Calculated properties

Within r2SCAN+rVV10, O₂ on bare, buckled-dimer Si₀.₅Ge₀.₅(100) with p(2×2) periodicity (non-dissociative adsorption, θ = 0.82 nm⁻²) (remark: one random arrangement of the alloy; at best metastable, as a reacted form is lower in r2SCAN+rVV10) is found to have a shortest bond from adsorbate O to surface Ge of 1.88 Å, a shortest bond from adsorbate O to surface Si of 1.71 Å and a largest change in O-O bond length on adsorption of 0.281 Å.

Ni at the (10-11)[1-210] symmetric tilt grain boundary in hcp Ru (one solute atom per 0.66 nm²) was studied in DFT (r2SCAN) (remark: not checked against measurements), where its free-surface segregation energy from a substitutional site in bulk Ru (negative if bound) (solute at its most stable site on either fracture surface) equals -0.66 eV.

Within r2SCAN+rVV10, the reaction P-O + H2 → P-H + H-O of one molecule with one P-O bond in BPSG (Si₂₈B₆P₄O₇₅ model, Si:B:P = 14:3:2) (at one 1.58 Å bond picked for a low transition state, with the attacked P bonded to 4 O, and the leaving O to 1 P and 1 Si at an angle of 122° to the bond, at the transition state) (remark: the glass is a bond-switching model; the highest of 3 saddles; the H passes by way of another atom; a higher saddle may lie on the way) is found to have an imaginary wavenumber with the rest of the glass held still of 78 cm-1, a distance from the attacked P to the leaving O of 1.57 Å, a distance from the attacked P to the molecule's attacking H of 2.77 Å, a distance from the molecule's attacking H to the transferred H of 0.89 Å and a distance from the leaving O to the transferred H of 3.33 Å.

Within HSE06-D3(BJ)//r2SCAN+rVV10, the reaction O-H* + BCl3 → O-BCl2* + HCl (first ligand exchange) on Ge(100)-(2×1) with one OH and one H per dimer, all OH on the same side of the dimer row (surface cell area 1.28 nm²) (remark: r2SCAN+rVV10 missed its lab check on barriers) is found to have an activation barrier (from the adsorbed state) of 0.99 eV, a transition-state energy (relative to the separated reactants) of -0.52 eV and a reverse barrier (from the adsorbed products) of 0.57 eV.

Within DFT (r2SCAN), a B atom occupying a Si lattice site neighboring a C vacancy (B_Si–V_C) in 4H-carborundum (4H polytype, charge -1, C1 symmetry, local vibrational mode: the highest of 2, mostly of atoms other than the defect's B, in a phonon gap) is found to have a share of the mode's kinetic energy (on a C 1.63 Å from the defect's B) of 0.31, a share of the mode's kinetic energy (on a nearby C) of 0.13, a share of the mode's kinetic energy (on a C 1.65 Å from the defect's B) of 0.10, a share of the mode's kinetic energy (on a C 1.64 Å from the defect's B) of 0.06 and a share of the mode's kinetic energy (on the defect's B) of 0.03.

The reaction O-H* + Mo(MeCp)(CO)2(NO) → O-Mo(CO)2(NO)* + MeCpH (Mo(MeCp)(CO)2(NO) = dicarbonyl(methylcyclopentadienyl)(nitrosyl)molybdenum) on amorphous Al2O3 with 7.2 OH per nm² (1.11 nm² cell, gas at 10 Pa) was studied in transition-state theory on r2SCAN+rVV10 (remark: this method missed its lab check on sticking probabilities; a higher saddle may lie on the way; crowded by its periodic images; one patch of a glass that a learned potential made; the slab has a lower form; with estimated vibrations), where its log10 of the net rate per site in s⁻¹, ignoring competing reactions (150 °C) equals -6.5, its log10 of the net rate per site in s⁻¹, ignoring competing reactions (250 °C) equals -4.8, its log10 of the net rate per site in s⁻¹, ignoring competing reactions (350 °C) equals -3.8 and its log10 of the net rate per site in s⁻¹, ignoring competing reactions (450 °C) equals -3.4.

Within r2SCAN-D4//ωB97X-D3(BJ), the gas-phase ion-pair formation e⁻ + Ni(CO)2(PF3) → Ni(CO)2⁺ + PF3⁻ + e⁻ (remark: not checked against measurements; the double hybrid and the other functionals disagree) is found to have a thermochemical threshold energy at 0 K of 9.97 eV.

Within scalar-relativistic MP2, an isolated pair of neutral Ti and In atoms (lowest electronic state found, relative to the separate atoms) (remark: not checked against measurements) is found to have an interaction energy (2.2 Å apart) of 0.701 eV and an interaction energy (2.4 Å apart) of -0.017 eV.

A Ge atom occupying an Al lattice site (Ge_Al) in ordered In₀.₇₅Al₀.₂₅As [P4̄3m] (ordered alloy, elemental reference states for all atomic chemical potentials) was studied in rev-vdW-DF2 with HSE06 band edges (remark: not checked against measurements), where its formation energy with Fermi level in mid gap equals 1.09 eV and its most stable charge with Fermi level in mid gap equals 1 e.

The reaction Ru(tmm)(CO)3 → Ru(tmm)(CO)2* + CO* (Ru(tmm)(CO)3 = tricarbonyl(trimethylenemethane)ruthenium) at a full inhibitor layer of methanethiol (bound by MeSH → CH3S* + ½ H2; 6.2 per nm²) on bare TiN(100) (1.78 nm² cell, gas at 10 Pa) was studied in transition-state theory on r2SCAN+rVV10 (remark: not checked against measurements; from a constrained structure, not a true saddle; the product can fall back, so it assumes a further step that takes 1 s; with estimated vibrations), where its log10 of the net rate per site in s⁻¹, ignoring competing reactions (150 °C) equals -25.4, its log10 of the net rate per site in s⁻¹, ignoring competing reactions (250 °C) equals -23.1 and its log10 of the net rate per site in s⁻¹, ignoring competing reactions (350 °C) equals -21.6.

Within rev-vdW-DF2, the Cl-transfer step from adsorbed SiCl₂CH₃ to the W(110) surface, SiCl₂CH₃* → SiClCH₃* + Cl* (remark: this method missed its lab check; further bonds break past the saddle) is found to have an activation barrier from the adsorbed reactant of 0.05 eV.

Within scalar-relativistic r2SCAN, a pair of neutral Ti and W atoms in vacuum (classical trajectories on the repulsive branch of the lowest potential curve found, at the stated c.m. energy) (remark: not checked against measurements) is found to have a momentum-transfer cross section (at 100 eV) of 3.90 Å², a momentum-transfer cross section (at 300 eV) of 2.57 Å², a momentum-transfer cross section (at 1000 eV) of 1.48 Å² and a momentum-transfer cross section (at 3000 eV) of 0.795 Å².

c-[C(CHCH₃)CHCHCHCH] adsorbed on NiSi₂(111) with Si termination was studied in RPBE//rev-vdW-DF2 (remark: the same calculation in rev-vdW-DF2 missed its lab check), where its adsorption energy (negative if bound) equals -0.88 eV and its formation energy (against CH4(g) and H2(g)) equals 8.15 eV.

Within PBEsol ΔSCF on r2SCAN+rVV10 geometries, a C atom (bonded to 3 H and Pt, and to 2 Mo of the surface) of intact adsorbed Pt(MeCp)Me3 on bare Mo(110) (coverage 0.89 per nm²) (remark: its lab check passed, but had no case like this; partly dissociated, with a bond stretched by over 18%) is found to have a core-level C 1s binding energy (from the Fermi level, calibrated to one measured line) of 284.05 eV.

Osmium–silicon divacancy in osmium monosilicide [Pm3̄m] was studied in PBEsol + transition-state theory with r2SCAN vibrations (remark: the same calculation in r2SCAN missed its lab check on diffusion in compounds; a lower path may exist), where its log10 of the defect's own diffusion coefficient in cm²/s at 300 °C equals -25.3.

Within RPBE-D3//r2SCAN+rVV10, SiH2(NHtBu)2 adsorbed on fluorinated β-Ga2O3(010), with 2.9 terminal F and 8.7 bridging F per nm² (coverage 0.49 per nm², reacted: split into SiC8H21N2F (with F from the surface, on Ga) and H (on Ga), 1 Si-H bond opened) (remark: not checked against measurements; the surface is metastable, as it has a lower form; other products may be lower) is found to have a reactive adsorption energy from the gas (negative if exothermic) of -2.65 eV.

Within B2GP-PLYP-D3(BJ)//ωB97X-D3(BJ), the gas-phase dissociative ionization e⁻ + La(iPrCp) → La⁺ + iPrCp + 2 e⁻ (remark: not checked against measurements; a ground state's spin is unsure; an atom's spin-orbit lowering may be too small) is found to have a thermochemical threshold energy at 0 K of 9.83 eV.

Within hybrid DFT (HSE06), Ru on Ga's site in wurtzite GaN [P63mc] (net spin 0 μB at charge +1 and 1 μB at charge 0) (remark: such values missed their lab check) is found to have a relaxation energy (charge +1, from the geometry of charge 0) of 0.66 eV, a Huang Rhys factor (charge +1, from the geometry of charge 0) of 13, an effective phonon energy (charge +1, along the +1/0 configuration coordinate) of 44 meV, a relaxation energy (charge 0, from the geometry of charge +1) of 0.65 eV, a Huang Rhys factor (charge 0, from the geometry of charge +1) of 13 and an effective phonon energy (charge 0, along the +1/0 configuration coordinate) of 43 meV.

gaseous Rh(allyl)(CO)3 (name: (allyl)tricarbonylrhodium) was studied in r2SCAN-D4//ωB97X-D3(BJ) (remark: not checked against measurements), where its vertical ionization energy equals 8.08 eV, its adiabatic ionization energy equals 7.59 eV, its adiabatic electron affinity (the anion is rearranged) equals 1.04 eV and its anion vertical detachment energy (the anion is rearranged) equals 1.77 eV.

Within PBEsol ΔSCF on r2SCAN+rVV10 geometries, an O atom (bonded to C and Si of the surface) of reacted atomic O (turned into CH3O (with CH3 from the slab, on Si)) on a-SiO₂ (4.1 Si-CH₃/nm²) (adsorption density 0.69 nm⁻²) (remark: its lab check passed, but had no case like this; one small patch, and a learned potential made the glass; other products may be lower) is found to have a core-level O 1s binding energy (from the vacuum level of the adsorbate-free surface, calibrated to one measured line) of 537.32 eV and a core-level O 1s binding-energy shift (relative to the substrate's own line) of 0.02 eV.

HfBr4 adsorbed on Si(100)-(2×1), with one Cl on each dimer atom (coverage 0.85 per nm², intact) was studied in ωB97M-V//r2SCAN+rVV10 (remark: not checked against measurements; at best metastable, as a reacted form is lower in r2SCAN+rVV10), where its adsorption energy (negative if bound) equals -0.44 eV.

CH3CCHC adsorbed on Ni/Si-terminated NiSi(111) was studied in r2SCAN+rVV10//rev-vdW-DF2 (remark: the same calculation in rev-vdW-DF2 missed its lab check), where its formation energy (against CH4(g) and H2(g)) equals 4.11 eV.

a free-standing (111) slab of nonpolar orthorhombic (Pbcn) ZrO₂ with 5 cation layers (indexed with a = 5.0 Å, b = 5.6 Å, c = 5.2 Å, coverage of 1 HF per 48 Å² on each surface) was studied in r2SCAN+rVV10 (remark: not checked against measurements; the Pbcn crystal isn't quite a minimum; it may have no barrier to the lower form; only metastable), where its change from the bulk in the spacing between cation layers 1 and 2 (counted from the surface, mean of both faces) equals 0.3 % and its change from the bulk in the spacing between cation layers 2 and 3 (counted from the surface, mean of both faces) equals 0.8 %.

a coherent epitaxial Re layer on clean TaC(100) was studied in rev-vdW-DF2 (remark: the same calculation in r2SCAN+rVV10 missed its lab check on wetting), where its energy per atom to add monolayer 1 from the unstrained bulk metal (negative if it wets) equals 1.80 eV, its energy per atom to add monolayer 2 from the unstrained bulk metal equals -0.49 eV, its energy per atom to add monolayer 3 from the unstrained bulk metal equals 0.38 eV, its change in surface energy from the first monolayer, against the bulk metal equals 2.90 J/m² and its binding energy per atom of the first monolayer against free atoms (positive if bound) equals 6.29 eV.